Computed values

SrIr2 in Fd-3m, Ni substituting for Ir, 1 in 16 by MACE-MPA-0 (machine-learned potential) → substitutional energy 0.1 eV
HfZrSe2Te2 in P-3m1, In substituting for Hf, 1 in 4 by rev-vdW-DF2 → substitutional energy 2.7 eV
Au5CuSn6 in No. 12, Cd at the Au position (Cd(Au)) (site 1 of 3), 1 in 15 by GGA-PBEsol → substitutional energy 0.6 eV
K2NaCl3 in No. 164, Se at the Cl position (Se(Cl)) (next to 6 K), 1 in 12 by SevenNet-l3i5 (machine-learned potential) → substitutional energy 3.2 eV
Hf2TiC3 in No. 164, Mn at the Ti position (Mn(Ti)), 1 in 4 by GGA-PBE → substitutional energy 2.7 eV
GaAlN2 in Pmc21, Ge substituting for Ga, 1 in 8 by RPBE (remark: doubtful: it includes the strain energy of another functional's geometry) → substitutional energy 2.9 eV
Zn2SiO4-II, In at the Si position (In(Si)), 1 in 4 by PW91 → substitutional energy 6.5 eV
Ta5NbN3 in No. 8, P at the N position (P(N)) (site 2 of 2), 1 in 9 by AM05 (remark: doubtful: it includes the strain energy of another functional's geometry) → substitutional energy 4.0 eV
RhCuAl2 in No. 123, Hg at the Al position (Hg(Al)), 1 in 16 by SevenNet-0 (machine-learned potential) (remark: doubtful: it relaxed to a cell whose proportions differ from the given one's by over 8%) → substitutional energy 1.7 eV
ordered Rb0.5K0.5AsF6 in No. 2, Ge at the As position (Ge(As)), 1 in 4 by r²SCAN (remark: doubtful: it includes the strain energy of another functional's geometry) → substitutional energy 1.8 eV
HgS in No. 186, Sb at the Hg position (Sb(Hg)) (site 2 of 3), 1 in 18 by r²SCAN → substitutional energy 1.3 eV
CdHg2Te3 in No. 156, As at the Te position (As(Te)) (next to 1 Cd and 3 Hg), 1 in 12 by GGA-PBE (remark: doubtful: it includes the strain energy of another functional's geometry) → substitutional energy 1.3 eV
ordered Hf0.5Zr0.5H2 in No. 74, Ta at the Zr position (Ta(Zr)) (site 2 of 2), 1 in 4 by GGA-PBE (remark: doubtful: it includes the strain energy of another functional's geometry) → substitutional energy 1.6 eV
HfTi3 in P4/mmm, Ta substituting for Hf, 1 in 8 by LDA (remark: doubtful: it includes the strain energy of another functional's geometry) → substitutional energy 0.1 eV
ordered Rb0.75Cs0.25Cl0.75I0.25 in No. 221, Se at the I position (Se(I)), 1 in 4 by RPBE (remark: doubtful: it includes the strain energy of another functional's geometry) → substitutional energy 2.3 eV
NbNi3 in Pmmn, Ta substituting for Nb, 1 in 8 by GGA-PBE (remark: doubtful: it includes the strain energy of another functional's geometry) → substitutional energy -0.3 eV